Computed values

Task: estimate the DFT (LDA) result for tungsten phosphide (P63/mmc).
Answer: density of states N(E) averaged over approximately EF ± 0.2 eV 0.952 states/eV per atom and ⟨vF⟩ 4.085 10⁵ m/s

Task: estimate the DFT-HSE06 result for CoNi3 (P-6m2) (+1.5% biaxial strain in the (0001) plane, other dimensions held) (remark: doubtful: the average over energy may be far from the value at the Fermi level itself, and can even change the other way).
Answer: density of states N(E) averaged over approximately EF ± 0.2 eV 0.461 states/eV per atom

Q: What does DFT-HSE06 give for Ag2Al6IrNi (Amm2)?
A: The density of states N(E) averaged over approximately EF ± 0.2 eV is 0.193 states/eV per atom.

Q: What does DFT-r2SCAN give for TiTaRe2Mo2 (Imm2) (at 10 GPa)?
A: The density of states N(E) averaged over approximately EF ± 0.2 eV is 0.998 states/eV per atom.

Task: estimate the DFT-PBEsol result for Ca3CdO (Pm-3m).
Answer: density of states N(E) averaged over approximately EF ± 0.2 eV 0.624 states/eV per atom and second-order elastic constant C44 43.72 GPa

Task: estimate the OFR2 result for Al3AsN2P2 (P3m1).
Answer: density of states N(E) averaged over approximately EF ± 0.2 eV 0.297 states/eV per atom

Task: estimate the DFT-r2SCAN result for PtPd3Ge2Si2 (P4mm).
Answer: density of states N(E) averaged over approximately EF ± 0.2 eV 0.249 states/eV per atom

Q: What does r²SCAN+D3(BJ)-ATM give for ε-Ag3Sn (Pmmn) (+1.5% shear strain between [010] and [001])?
A: The density of states N(E) averaged over approximately EF ± 0.2 eV is 0.267 states/eV per atom, the E_strain is 0.361 meV atom⁻¹ and the shear stress is 0.421 GPa.

Q: What does DFT (LDA) give for Ba4AsTe3 (Pm-3m)?
A: The density of states N(E) averaged over approximately EF ± 0.2 eV is 0.647 states/eV per atom.

Task: estimate the DFT-PBEsol result for CoInPd2 (P4/mmm).
Answer: density of states N(E) averaged over approximately EF ± 0.2 eV 1.188 states/eV per atom, ⟨vF⟩ 2.075 10⁵ m/s, spin polarisation near the Fermi level -82.50 %, Hill-averaged shear modulus GH 57.60 GPa, E_VRH 154.9 GPa and second-order elastic constant C11 198.8 GPa

Q: What does DFT-PBEsol give for RhZr8 (I4/mmm) (lattice fixed to that of Nb8Rh)?
A: The density of states N(E) averaged over approximately EF ± 0.2 eV is 1.175 states/eV per atom.

Task: estimate the DFT-r2SCAN result for ordered Zr0.5Ti2.5GaO (Amm2) (lattice fixed to that of Hf5ZrGa2O2).
Answer: density of states N(E) averaged over approximately EF ± 0.2 eV 0.646 states/eV per atom

Q: What does DFT-r2SCAN give for Al4CaGe2Hg (R-3m)?
A: The density of states N(E) averaged over approximately EF ± 0.2 eV is 0.147 states/eV per atom.

Task: estimate the DFT-r2SCAN result for NbPt3 (Pm-3m).
Answer: density of states N(E) averaged over approximately EF ± 0.2 eV 1.291 states/eV per atom and ⟨vF⟩ 2.614 10⁵ m/s

Q: What does DFT (LDA) give for Pt2SSeSnTe4 (Cm)?
A: The density of states N(E) averaged over approximately EF ± 0.2 eV is 0.210 states/eV per atom.

Q: What does WC give for CoNiP (P4/nmm) (remark: doubtful: the average over energy may be far from the value at the Fermi level itself, and can even change the other way)?
A: The density of states N(E) averaged over approximately EF ± 0.2 eV is 0.225 states/eV per atom.

Q: What does DFT (LDA) give for FeSi-type chromium monosilicide (uniaxial [110] strain of -4.5%, laterally clamped)?
A: The density of states N(E) averaged over approximately EF ± 0.2 eV is 1.009 states/eV per atom.

Q: What does TM give for C5Hf2Nb2W (R3m) (-0.8% isotropic strain within the (0001) plane)?
A: The density of states N(E) averaged over approximately EF ± 0.2 eV is 0.269 states/eV per atom.

Task: estimate the WC result for PtRu7 (Fmm2) (under uniaxial strain of +1% in the [010] direction).
Answer: density of states N(E) averaged over approximately EF ± 0.2 eV 0.903 states/eV per atom

Q: What does DFT-r2SCAN give for Cr3Nb2 (I4/mmm)?
A: The density of states N(E) averaged over approximately EF ± 0.2 eV is 0.688 states/eV per atom.

Task: estimate the WC result for MgSn (Pm-3m).
Answer: density of states N(E) averaged over approximately EF ± 0.2 eV 0.477 states/eV per atom

Q: What does DFT (LDA) give for body-centered cubic lithium?
A: The density of states N(E) averaged over approximately EF ± 0.2 eV is 0.487 states/eV per atom, the ⟨vF⟩ is 8.132 10⁵ m/s, the Hill-averaged shear modulus GH is 4.25 GPa, the E_VRH is 11.65 GPa, the second-order elastic constant C11 is 15.80 GPa and the second-order elastic constant C12 is 14.57 GPa.
Experimentally, it has a shear modulus of 4.3 GPa (bcc), a Young's modulus of 11.7 GPa (bcc), a C11 of 13.5 GPa (bcc, 298 K) and a C12 of 11.44 GPa (bcc, single crystal, 298 K).

Q: What does DFT-r2SCAN give for D019 Co3W (+1.6% biaxial strain parallel to (10-10), zero out-of-plane strain)?
A: The density of states N(E) averaged over approximately EF ± 0.2 eV is 0.526 states/eV per atom, the spin polarisation near the Fermi level is 12.84 % and the highest spin moment of any atom is 0.886 μ_B.

Q: What does DFT-r2SCAN give for NZr6 (P-31m) (uniaxial [11-20] strain of +1%, laterally clamped)?
A: The density of states N(E) averaged over approximately EF ± 0.2 eV is 0.770 states/eV per atom, the E_strain is 1.158 meV atom⁻¹ and the uniaxial stress σ (positive in tension) is 1.877 GPa.

Q: What does DFT-r2SCAN give for C2Ti3 (R-3m) (under 5 GPa)?
A: The density of states N(E) averaged over approximately EF ± 0.2 eV is 0.484 states/eV per atom.

Q: What does optB88-vdW give for CGe2Si3 (Imm2) (under 6 GPa)?
A: The density of states N(E) averaged over approximately EF ± 0.2 eV is 0.082 states/eV per atom.

Q: What does DFT-HSE06 give for ordered Ta0.5Nb0.5Sn2 (I422)?
A: The density of states N(E) averaged over approximately EF ± 0.2 eV is 0.490 states/eV per atom.

Task: estimate the DFT-PBEsol result for Co5Pd4 (I4/mmm) (spin-unpolarized).
Answer: density of states N(E) averaged over approximately EF ± 0.2 eV 2.781 states/eV per atom

Task: estimate the PBEsol+SOC result for AuGeLiZn2 (I4mm).
Answer: density of states N(E) averaged over approximately EF ± 0.2 eV 0.356 states/eV per atom

Task: estimate the DFT (LDA) result for Rh8V (I4/mmm).
Answer: density of states N(E) averaged over approximately EF ± 0.2 eV 1.111 states/eV per atom

Q: What does DFT-PBEsol give for MgTiFe4 (F-43m) (+1% uniaxial strain along [111], other dimensions held) (remark: doubtful)?
A: The density of states N(E) averaged over approximately EF ± 0.2 eV is 0.742 states/eV per atom, the spin polarisation near the Fermi level is 24.70 %, the highest spin moment of any atom is 1.575 μ_B, the MAE per atom (> 0 for easy axis) is -0.001 meV atom⁻¹, the MAE per unit volume (positive for easy-axis anisotropy) is -0.013 MJ/m³ and the atomic orbital magnetic moment (most magnetic element) is 0.036 μ_B.

Q: What does GAM give for CrMnPt6 (P4/mmm)?
A: The density of states N(E) averaged over approximately EF ± 0.2 eV is 1.187 states/eV per atom, the spin polarisation near the Fermi level is 43.50 % and the highest spin moment of any atom is 3.951 μ_B.